Calculated properties

Crystal	Space group	Case	Method	Remark	Result
ZrSnS<sub>4</sub>	-	2D slab	DFT-PBEsol	-	ionization potential 6.5 eV
InAlAsSb	R3m, #160	-1.5% uniaxial strain along [0001]	DFT-r2SCAN	-	volume 29 Å³/atom
NbN (niobium(III) nitride)	Fm-3m, #225	at 5 GPa	optB88-vdW	-	mean Fermi velocity 8.520 10⁵ m/s
SbB<sub>2</sub>N<sub>3</sub>	P3m1, #156	-	rev-vdW-DF2	-	volume 11 Å³/atom
Zn<sub>4</sub>Se<sub>2</sub>TeS	Fmm2, #42	-	DFT-r2SCAN	-	volume 23 Å³/atom
Sr<sub>2</sub>ZrTiO<sub>6</sub>	Pmm2, #25	-	HSE03	-	theoretical band gap 3.8 eV
Ag3Cu2NiAl2	Amm2	-	DFT (LDA)	-	density of states within about 0.2 eV of the Fermi level 0.344 states/eV per atom
CsSr<sub>2</sub>AsCl<sub>2</sub>	P-6m2, #187	-	MACE-MPA-0 (machine-learned potential)	without LO-TO splitting	highest zone-center phonon 181 cm-1